According to r2SCAN on r2SCAN+rVV10 geometries, a surface Mo atom (bonded to 10 Mo, and to C and Si of the adsorbate; 0.1 Å above the adsorbate-free surface's top heavy atom) beside reacted SiMe3(NMe2) (split into C4H12NSi (on Mo) and CH3 (on Mo)) on pristine Mo(110) (θ = 0.89 nm⁻²) (remark: other products may be lower) has a Bader effective charge of molybdenum in the ground state of 0.17 e and an atoms-in-molecules (AIM) charge on Mo with the core vacancy present and its charge counted of -0.28 e.